First-principles data

DFT (PBEsol) run on orthorhombic GeSi9 (Imm2), using the SnSi9 cell parameters finished: average nearest-neighbour interatomic distance = 2.392 Å, avg. NN distance at the Ge site (4 neighbors) = 2.429 Å
PET-OMAD-S (machine-learned potential) run on orthorhombic WAlO4 (Cmmm) finished: total energy with respect to the C2/m structure = 21.18 meV/atom
hybrid DFT (HSE06) run on tetragonal MgAgZn2 (P4/mmm) finished: volume = 16.8 Å^3/atom
DFT (LDA) run on tetragonal TiVC2 (P4/mmm) finished: electronic DOS in a window of about ±0.4 eV centered on the Fermi energy = 0.401 states/eV per atom, mixing energy relative to TiC and VC in the Fm-3m structure = 11.34 meV/atom
hybrid DFT (HSE06) run on cubic TaMn4Ru (F-43m), under biaxial strain of +1% in the (111) plane finished: volume = 12.2 Å^3/atom
vdW-DF3-opt2 run on orthorhombic Ba3SeTe2 (Immm) finished: wavenumber of the lowest-lying optical phonon at the Brillouin zone centre (negative if imaginary) = 54.92 cm^-1
MACE-MPA-0 (machine-learned potential) run on CaCdCu4O6 (Pmm2) finished: volume = 12.7 Å^3/atom
hybrid DFT (HSE06) run on Bi3InO (Pm-3m) finished: volume = 24.8 Å^3/atom
PET-OMat-S (machine-learned potential) run on tetragonal TiRh2Ge2 (I4/mmm) finished: enthalpy of formation = -0.41 eV per atom
rev-vdW-DF2 run on tetragonal NbGe2 (I4/mmm) finished: wavenumber of the lowest-lying optical phonon at the Brillouin zone centre (negative if imaginary) = 155.1 cm^-1
rMS-RPBEl run on NbW5Ta2 (I4/mmm), on the lattice of NbW5Mo2 finished: electronic DOS in a window of about ±0.2 eV centered on the Fermi energy = 0.446 states/eV per atom
DFT (r2SCAN) run on orthorhombic Cd3ZnO4 (Cmmm) (remark: doubtful) finished: average nearest-neighbour interatomic distance = 2.228 Å
PET-MAD-S 1.6 (machine-learned potential) run on tetragonal Tl3BiS4 (I4/mmm) finished: C44 = 13.81 GPa, ν (Hill average) = 0.338, longitudinal sound velocity vl (polycrystalline) = 3.039 km s⁻¹, isotropic aggregate VS = 1.502 km s⁻¹, elastic Debye temperature θD = 170.2 K
DFT (PBEsol) run on orthorhombic NbV3C4 (Pmm2) finished: enthalpy of formation = 0.12 eV per atom
r²SCAN+D3(BJ) run on trigonal AlSCl (P3m1) finished: volume = 23.0 Å^3/atom
HSE06+BSE run on tetragonal HfZrO4 (I-4m2) finished: lowest direct exciton binding energy = 0.589 eV, spectral position of the lowest-energy bright exciton = 5.344 eV, RI at 589 nm (incl. excitons) = 2.114